Calculated properties

[LAK on r²SCAN geometries] non-crystalline In-Ga oxide of metal composition In:Ga = 1:5, Ga atom (bonded to 4 O; 2.84 Å from the defect) at an O vacancy with two H 4.2 and 7.2 Å away (charge +2; as one H on metal and a hydroxyl; the missing O was bonded to 3 Ga; the metals nearest to the vacant site are Ga at 1.9 Å, Ga at 2.2 Å, Ga at 2.3 Å, Ga at 3.0 Å and Ga at 3.0 Å) (remark: such values missed their lab check; a learned potential made the glass): quadrupole coupling C_Q of ⁷¹Ga = -15.2 MHz
[rev-vdW-DF2//r²SCAN+rVV10] β-Si3N4(0001) surface terminated with 6.0 F and 6.0 NH per nm², ligand transfer F* + In(CH3)3 → CH3* + InF(CH3)2, which hands CH3 to a top Si atom (originally bonded to 3 N and 1 F), surface unit cell of 1.50 nm² (remark: not checked against measurements): adsorption energy before reaction (negative if bound) = -0.46 eV, reaction energy (from the separated reactants to the separated products) = 0.30 eV, reaction energy (from the separated reactants to the adsorbed products, before desorption) = -0.35 eV, desorption energy of the gaseous product = 0.66 eV
[CCSD(T) with a fixed core hole on r²SCAN+rVV10 geometries] gaseous tert-butylamine (tBuNH2), C atom (bonded to N and 3 C), free molecule: core-level C 1s binding-energy shift (relative to C bonded to 4 H in gaseous CH4) = 0.52 eV
[HSE06 hybrid DFT] α-GaN, H interstitial adjacent to a Sn atom occupying a Ga lattice site, total magnetic moment 1 μB for q = +1 and 0 μB for q = 0, metastable configuration at q = +1 (remark: one charge is never the lowest (negative U); from an extrapolated curve; such barriers missed their lab check, and real ones can be far lower): classical capture barrier from the configuration-coordinate curves (electron capture at charge +1) = 0.18 eV
[HSE06 hybrid DFT] alpha-quartz SiO2 in P3221, B on Si's site next to interstitial Li, charge -1, spin 1/2, about C1 symmetry, nucleus: Si with 4 O at 1.66 to 1.75 Å and 1 Li at 2.60 Å, with the most spin (remark: this charge is never the stable one; the isotropic part lacks core polarization): principal ²⁹Si hyperfine value (smallest in size) = -698 MHz, principal ²⁹Si hyperfine value (middle in size) = -706 MHz, principal ²⁹Si hyperfine value (largest in size) = -806 MHz
[r2SCAN meta-GGA] wurtzite ZnO in P63mc, Al on Zn's site next to Cu on Zn's site, charge +1, Cs symmetry, local vibrational mode: the 7th highest of 7, in a phonon gap (remark: its lab check passed, but had no case like this): harmonic wavenumber = 307 cm-1
[HSE06 ΔSCF] amorphous Al2O3 on amorphous InGaZnO4, O atom (bonded to 3 Ga at 1.87 to 1.95 Å; 3.5 Å from the defect's centre; 3.9 Å into the amorphous InGaZnO4 from the interface) at N on O's site with added H (charge 0; 0.7 Å into the amorphous InGaZnO4 from the interface) in a stack (remark: atoms' shifts narrowly missed their lab check; one small model of the interface; includes a wider rearrangement of the stack): core-level O 1s binding-energy shift (relative to the same atom without the defect) = -0.02 eV
[r²SCAN ΔSCF on r²SCAN+rVV10 geometries] HfO2(-111) (monoclinic, hydroxylated, 2.3 terminal OH + 2.3 bridging OH + 2.3 H2O per nm²), N atom (in C8H24N4Ta; bonded to 2 C and Ta, and to Hf of the surface) of the adsorbed product of the step O-H* + Ta(NMe2)5 → O-Ta(NMe2)4* + HNMe2, adsorbed at an areal density of 0.76/nm² (remark: not checked against measurements; the product may have lower forms): core-level N 1s binding-energy shift (relative to N bonded to 2 C and Ta in gaseous Ta(NMe2)5, a mean over 5 such atoms) = -0.46 eV, initial-state part of the N 1s shift (relative to N bonded to 2 C and Ta in gaseous Ta(NMe2)5, a mean over 5 such atoms) = 0.51 eV, final-state (screening) part of the N 1s shift (relative to N bonded to 2 C and Ta in gaseous Ta(NMe2)5, a mean over 5 such atoms) = -0.97 eV
[r²SCAN+rVV10] H at the coincidence interface of Mo(110) with two sheets of graphene, one solute atom per 1.12 nm², matched at 16:22 surface cells, rotated by 6.2°, graphene strained by -0.1% and -2.6% (remark: the same calculation in r2SCAN missed its lab check; an idealized interface, with no sites tried inside the graphene): Rice-Wang change in the work of separation per solute atom (negative if embrittling) (solute on the Mo fracture surface) = -0.38 eV, change in the work of separation per area (solute on the Mo fracture surface) = -0.05 J/m²
[HSE06 hybrid DFT] wurtzite AlN, C atom occupying a N lattice site adjacent to a Be atom occupying an Al lattice site, charge +1, spin 1/2, about Cs symmetry, nucleus: N with 1 C at 1.53 Å, 1 Be at 1.68 Å and 2 Al at 2.02 Å, 1.53 Å from the atom with the most spin (remark: this charge is never the stable one): isotropic ¹⁴N hyperfine coupling a = 2.81 MHz, axial ¹⁴N hyperfine coupling b (A∥ = a + 2b) = 6.68 MHz, quadrupole coupling eQVzz/h of ¹⁴N = 4.20 MHz, field-gradient asymmetry η = 0.50, net spin on the atom (in its Voronoi cell) = 0.118 electrons, net s spin on the atom (in its PAW sphere) = 0.002 electrons
[r²SCAN+rVV10] cristobalite-like GeSe2 in No. 122, W interstitial: Bader charge of the W atom (defect charge -3) = 1.13 e, Bader charge of the W atom (defect charge -4) = 1.06 e
[transition-state theory with Eckart tunneling on CCSD(T)//ωB97X-D3(BJ)] reaction of BBrF2 with HF to form BF3 and HBr in the gas phase (remark: the same calculation in ωB97M-V missed its lab check on rates; its basis overbinds saddles with such heavy atoms, so the barrier is probably too low): log10 of the rate constant in cm³ molecule⁻¹ s⁻¹ (100 °C, high-pressure limit) = -20.1, log10 of the rate constant in cm³ molecule⁻¹ s⁻¹ (200 °C, high-pressure limit) = -18.6, log10 of the rate constant in cm³ molecule⁻¹ s⁻¹ (300 °C, high-pressure limit) = -17.7, log10 of the rate constant in cm³ molecule⁻¹ s⁻¹ (400 °C, high-pressure limit) = -16.9
[GGA-PBEsol] Si(100)-(2×1):H with one H bonded to each Si of every dimer, band of the Si-H stretch of SiH bonded to three Si (4 modes per cell) at the reacting site before the step Si-H* + Mo(NtBu)2(NMe2)2 → Si-Mo(NtBu)2(NMe2)* + HNMe2, 1.2 nm² supercell: harmonic wavenumber (intensity-weighted mean) = 2097 cm-1
[r2SCAN meta-GGA] non-crystalline InGaZnO4, O atom (bonded to 1 In, 2 Ga and 1 Zn; 2.49 Å from the defect) at an O vacancy with one H 4.1 Å away (charge -1; as H on metal; the missing O was bonded to 2 Ga and 1 Zn; the metals nearest to the vacant site are In at 2.0 Å, In at 2.1 Å, In at 2.4 Å, Ga at 2.8 Å and Ga at 3.5 Å) (remark: not checked against measurements; a learned potential made the glass; it may ionize in a larger cell; metals trap two of the electrons, and in HSE06 such forms are almost never as stable as charge +1; without the cell's charged background, about 0.2 eV higher per unit of positive charge; with the core hole its sign may differ): initial-state O 1s binding-energy shift (relative to its element's mean in the defect-free film) = -0.25 eV, initial-state O 1s binding-energy shift (relative to the same atom without the defect) = -0.58 eV
[r2SCAN meta-GGA] amorphous In2O3, In atom (with a share of the trapped electrons; neighbours O at 2.14, 2.16, 2.19, 2.22 and 2.29 Å; nearest metal In at 2.86 Å; 2.12 Å from the defect) at an O vacancy (charge 0; the missing O was bonded to 4 In; nearest metals In at 1.9 Å, In at 2.1 Å, In at 2.3 Å, In at 2.8 Å and In at 3.9 Å) (remark: not checked against measurements; a learned potential made the glass; the structure isn't a minimum in HSE06; it may ionize in a larger cell; with the core hole its sign may differ): initial-state In 1s binding-energy shift (relative to its element's mean in the defect-free film) = 0.29 eV, initial-state In 1s binding-energy shift (relative to the same atom without the defect) = 0.22 eV
[HSE06 hybrid DFT] hexagonal La2O3 in P-3m1, Fe on La's site, net spin 4 μB at charge -1 and 3 μB at charge -2 (remark: it has rearranged away from the named sites; one vibration describes it poorly; such values missed their lab check): Huang Rhys factor (charge -1, from the geometry of charge -2) = 41, effective phonon energy (charge -1, along the -1/-2 configuration coordinate) = 38 meV, effective phonon energy (charge -2, along the -1/-2 configuration coordinate) = 19 meV
[PBE0-D3(BJ)/SMD//B3LYP-D4] Zr–N bond cleavage in ZrF3-NH2 (a cluster model of an oxidized zirconium nitride surface) by HCl in aqueous solution, 3 more waters included explicitly, 1 mol dm⁻³ etchant with its components already associated, metal first takes up the new ligand (remark: this method missed its lab check; the change with temperature is unreliable; the metal has fewer neighbors than in many solids, so may react far more easily than its film; the metal may hold too few waters; ωB97M-V's barriers on metals are below measured ones): log10 of the Eyring rate per bond in s⁻¹ (80 °C, 1 mol/L of preassociated etchant) = 5.8
[transition-state theory on rev-vdW-DF2 with r²SCAN+rVV10's prefactor] single Sn adatom on TiN(111) with 1 ML of O occupying the sites of the next N layer (remark: the same calculation in r2SCAN+rVV10 missed its lab check on barriers; an idealized termination): rate per path of hopping in the easiest direction (25 °C) = 5e+07 s⁻¹, rate per path of hopping in the easiest direction (100 °C) = 4.5e+08 s⁻¹, rate per path of hopping in the easiest direction (250 °C) = 5.4e+09 s⁻¹, rate per path of hopping in the easiest direction (400 °C) = 2.1e+10 s⁻¹
[HSE06 hybrid DFT] interstitial hydrogen near the interface between SiO2 and Si(111), 0.1 Å from interface 1 in a-SiO2, bonded to 2 Si for q = +1 and to 1 Si for q = -1 (remark: one site in one model; its rebonding leaves an atom further out short of a bond): net spin moment (charge state -1) = 0.00 μB, length of the H atom's shortest bond, to Si (charge state -1) = 1.481 Å, intrinsic atomic orbital (IAO) charge of the H atom (charge state -1) = -0.07 e
[HSE06 hybrid DFT] β-SiC, Fe atom occupying a Si lattice site, charge state +2, 2 unpaired electrons (remark: from a small supercell, whose images affect the defect strongly): distance from Fe to C (the nearest C) = 1.91 Å, stretching force constant between Fe and C (the nearest C) = 7.5 eV/Å², distance from Fe to C (the 2nd to 4th nearest C) = 1.91 Å, stretching force constant between Fe and C (the 2nd to 4th nearest C) = 8.0 eV/Å²
[r2SCAN meta-GGA] alpha-Al2O3, As atom occupying an Al lattice site, μ_tot(q = -2) = 0 μB, μ_tot(q = -3) = 1 μB (remark: one charge is never the lowest (negative U); such energies were too low in their lab check): vertical photoionization energy (electron release from charge -3) = 2.27 eV, vertical emission energy if radiative (hole capture at charge -3) = 4.88 eV
[HSE06 on r²SCAN geometries] a-InGaZnO (In:Ga:Zn = 1:4:1), Ga atom (neighbours O at 1.88, 1.90 and 1.90 Å; nearest metal Ga at 2.66 Å; 1.44 Å from the defect) at an O vacancy with one H 3.0 Å away (charge 0; as a hydroxyl; the missing O was bonded to 1 In and 2 Ga; the metals nearest to the vacant site are Ga at 1.4 Å, In at 1.7 Å, Ga at 1.7 Å, Ga at 3.3 Å and Ga at 3.4 Å) (remark: a learned potential made the glass; it may ionize in a larger cell): net s spin on the atom (in its PAW sphere) = -0.009 electrons, net p spin on the atom (in its PAW sphere) = 0.017 electrons, net d spin on the atom (in its PAW sphere) = 0.021 electrons
[PBEsol on r²SCAN geometries] Ti substituted at the W position in non-crystalline W64B20N16, unweighted average over sites (remark: not checked against measurements; a learned potential made the glass; sites were chosen for an easy hop of the host's atom): binding energy to a neighbouring W vacancy (positive if they attract) = 0.34 eV
[r2SCAN meta-GGA] one additional Cl atom incorporated in an amorphous Ru80P20 matrix, in one cell, at the highest saddle of the easiest endless path, with nearby atoms Ru 2.25, Ru 2.27, Ru 2.29, Ru 2.37 Å away (remark: a learned potential made the glass): Bader charge of Cl = -0.48 e, rough partial volume of Cl = 21.6 Å³, largest displacement of a host atom (one of Ru) = 1.32 Å